First-principles data

harmonic transition-state theory on rev-vdW-DF2 run on the reaction Mo((CH3)3CN)2* → Mo((CH3)3CN)* + (CH3)3CN* on Mo(110) (remark: this method missed its lab check on barriers; a bond is so stretched that an adsorbate may be little more than its pieces; a ligand is bound by another atom than usual; the saddle is mainly another motion than the bond's breaking) finished: log10(k_rev/s⁻¹) at 300 °C, per site at unit coverages = 5.5